GAM run on NbPtS₂TeSe [P1] (remark: doubtful: it includes the strain energy of another functional's geometry) finished: formation energy referenced to the Cm phases of NbPtS₂Se₂ and NbPtS₂Te₂ = 0.597 meV per atom
PET-OMAD-S (machine-learned potential) run on Nb2Pt2S4TeSe3 [P1] (remark: doubtful: it includes the strain energy of another functional's geometry) finished: formation energy referenced to the Cm phases of NbPtS₂Se₂ and NbPtS₂Te₂ = -6.213 meV per atom